Zn replacing Ga at the 180° (21-30) DW in wurtzite-phase GaN, IDB* with kinks 2.5 u.c. apart, migration step = shift of the existing kinks, q = -1, A_wall = 87 Å² per defect | r2SCAN+rVV10 (remark: not checked against measurements; uncorrected for its images' field, which can attract the wall) | defect-to-DW binding energy (positive means attraction) 0.051 eV | absolute domain-to-domain energy difference of the defect 0.000 eV
O replacing N at the 180° (11-20) DW in wurtzite-phase GaN, armchair IDB, q = +1, 114 Å² of boundary per defect | LDA on r2SCAN+rVV10 geometries (remark: not checked against measurements; uncorrected for its images' field, which can attract the wall) | defect-to-DW binding energy (positive means attraction) 0.170 eV | absolute domain-to-domain energy difference of the defect 0.000 eV
V_O point defect at the 180° DW on (010) in o-HfO2 (Pca2_1), with the tetragonal pattern kept and the polar layers in register, at -2% biaxial strain across the polar axis, charge +2, defect at (0.25, 0.75, 0.25) of the non-polar parent's cell, 3-fold O site, one defect per 52 Å² of wall | r2SCAN+rVV10 (remark: not checked against measurements; the two domains differ here, though by symmetry they shouldn't; the periodic cell distorts the wall's potential step; the wall slides freely from some places; the wall is held partway through a step, so it depends on the defects' spacing; uncorrected for its images' field, which can attract the wall) | defect-to-DW binding energy (positive means attraction) 0.808 eV
F replacing N at the 180° (21-30) DW in wurtzite-phase GaN, IDB* with kinks 2.5 u.c. apart, migration step = shift of the existing kinks, q = +2, A_wall = 87 Å² per defect | HSE06 on r2SCAN+rVV10 geometries (remark: not checked against measurements; uncorrected for its images' field, which can attract the wall) | defect-to-DW binding energy (positive means attraction) 0.352 eV | absolute domain-to-domain energy difference of the defect 0.000 eV